* BaAg5Al2 [Immm]: r²SCAN plasma frequency 5.03 eV, rms Fermi velocity 7.18 ×10⁵ m/s, resistivity times mean free path 14.8 ×10⁻¹⁶ Ω m², lowest plasma frequency 3.66 eV, highest plasma frequency 6.01 eV, resistivity times mean free path along best axis 10.9 ×10⁻¹⁶ Ω m²
* SrNiCuGe [R3m]: r²SCAN permittivity at 633 nm (ε1) -4.7, permittivity at 633 nm (ε2) 8.5
* BaYSn2 [P4/mmm]: r²SCAN resistivity times mean free path along worst axis 27.9 ×10⁻¹⁶ Ω m²
* RbLiMg(BH4)4 [Aea2]: r²SCAN electron mass (along b) 0.85 m_e, electron mass (along a) 0.89 m_e, electron mass (along c) 3.1 m_e
* Ra(H2PO2)2 [Ccce]: r2SCAN + SOC valence spin splitting 0.00 meV, valence spin splitting coefficient α 0.00 eV Å, conduction spin splitting 0.00 meV, conduction spin splitting coefficient α 0.00 eV Å
* PuRuB4 [Cmmm]: r²SCAN electrons per atom (filled shells, B 2p) 2.3, band centre from the Fermi level (filled shells, B 2p) -4.54 eV
* La2Pt2Ga [Cmmm]: r²SCAN plasma frequency 3.70 eV, rms Fermi velocity 4.42 ×10⁵ m/s, resistivity times mean free path 18.1 ×10⁻¹⁶ Ω m², lowest plasma frequency 3.58 eV, highest plasma frequency 3.89 eV, resistivity times mean free path along best axis 17.5 ×10⁻¹⁶ Ω m²
* C30H28S2 [P-1]: r2SCAN+rVV10 energy above hull 182 meV/atom, cohesive energy 5.02 eV/atom, density 1.31 g/cm³
* Ti6RuBi2 [P-62m]: r²SCAN quadrupole coupling size (Bi) 144 MHz, highest NQR line (Bi) 24.1 MHz
* Ba2NiPuO6 [Fm-3m]: r2SCAN+U field gradient Vzz (Ba) 0.97 ×10²¹ V/m², field gradient's asymmetry (Ba) 0.00, quadrupole coupling size (Ba) 5.53 MHz, highest NQR line (Ba) 2.77 MHz, field gradient Vzz (Ni) 0.20 ×10²¹ V/m², field gradient's asymmetry (Ni) 0.00
* Sc3NiCu2 [Cmmm]: r²SCAN permittivity at 633 nm (ε1) -1.8, permittivity at 633 nm (ε2) 6.4
* Ag5Au4Sn [C2/m]: r²SCAN absorption of a small sphere in water (400 to 700 nm) 26 μm²/μm³, absorption of a small sphere in water (700 to 1350 nm) 2.0 μm²/μm³
* Y2IrSn2 [C2/m]: r²SCAN elastic constant (C44) 49.7 GPa, elastic constant (C55) 48.3 GPa, elastic constant (C66) 43.9 GPa, elastic constant (C15) -1.0 GPa, elastic constant (C25) 10.0 GPa, elastic constant (C35) 5.9 GPa
* RbMnTc2O8 [P-3]: r²SCAN states at the Fermi level per eV per atom of its element (Mn 3d) 0.42, states at the Fermi level per eV per atom of its element (Tc 4d) 1.35, states at the Fermi level per eV per atom of its element (O 2p) 0.28
* CeThO4 [P4/mmm]: r²SCAN distance to the next valence band 0.22 eV
* Sr2CaF6 [Immm]: r²SCAN energy above hull 12 meV/atom, cohesive energy 5.45 eV/atom, density 3.99 g/cm³